rock salt hafnium monocarbide (space group Fm-3m, #225), external pressure of 20 GPa | MACE-MPA-0 (machine-learned potential) (remark: without LO-TO splitting) | highest phonon wavenumber at q = 0 (without LO–TO splitting): 450 cm-1
ZrNi7Si8 (space group Cmmm, #65) | PET-OMat-S (machine-learned potential) (remark: without LO-TO splitting) | highest phonon wavenumber at q = 0 (without LO–TO splitting): 385 cm-1
LuTaO4 (space group P-4m2), at 10 GPa | PBEsol (remark: without LO-TO splitting) | highest phonon wavenumber at q = 0 (without LO–TO splitting): 701 cm-1
HgZnSeTe (space group R3m, #160), (10-10) in-plane biaxial strain of -2% | LDA (remark: without LO-TO splitting) | highest phonon wavenumber at q = 0 (without LO–TO splitting): 192 cm-1
ordered ZnTe0.75S0.25 (space group P-43m, #215), (001) in-plane biaxial strain of -1.6% | PBEsol (remark: without LO-TO splitting) | highest phonon wavenumber at q = 0 (without LO–TO splitting): 268 cm-1
Ti2Si2MoC5 (space group R3m, #160) | PET-MAD-S 1.6 (machine-learned potential) (remark: without LO-TO splitting) | highest phonon wavenumber at q = 0 (without LO–TO splitting): 879 cm-1
InScN2 (space group Cm) | PBEsol (remark: without LO-TO splitting) | highest phonon wavenumber at q = 0 (without LO–TO splitting): 627 cm-1
ordered MnS0.5Se0.5 (space group P3m1, #156) | PET-OMat-S (machine-learned potential) (remark: not the ground state; without LO-TO splitting) | highest phonon wavenumber at q = 0 (without LO–TO splitting): 267 cm-1
Ni3HgC (space group Pm-3m) | PBE (remark: without LO-TO splitting) | highest phonon wavenumber at q = 0 (without LO–TO splitting): 476 cm-1
PdIrGe (space group P63/mmc, #194) | MACE-MPA-0 (machine-learned potential) (remark: without LO-TO splitting) | highest phonon wavenumber at q = 0 (without LO–TO splitting): 239 cm-1
alpha-sodium metaaluminate (space group R-3m, #166), (0001) in-plane biaxial strain of +1.2% | PBE (remark: without LO-TO splitting) | highest phonon wavenumber at q = 0 (without LO–TO splitting): 636 cm-1
ScBi2SbS6 (space group R3m, #160) | PET-OMAD-S+D3(BJ) (machine-learned potential) (remark: without LO-TO splitting) | highest phonon wavenumber at q = 0 (without LO–TO splitting): 331 cm-1
Ag5NI2 (space group R-3m, #166) | PET-OMat-S (machine-learned potential) (remark: without LO-TO splitting) | highest phonon wavenumber at q = 0 (without LO–TO splitting): 423 cm-1
Pb3Zr2Se7 (space group I4/mmm, #139) | PBE (remark: without LO-TO splitting) | highest phonon wavenumber at q = 0 (without LO–TO splitting): 235 cm-1
Al8As7Bi (space group Pmm2) | GFN1-xTB (tight binding) (remark: without LO-TO splitting) | highest phonon wavenumber at q = 0 (without LO–TO splitting): 359 cm-1
TiNbGa2 (space group Pmmm, #47), (001) in-plane biaxial strain of -2.25% | LDA (remark: without LO-TO splitting) | highest phonon wavenumber at q = 0 (without LO–TO splitting): 291 cm-1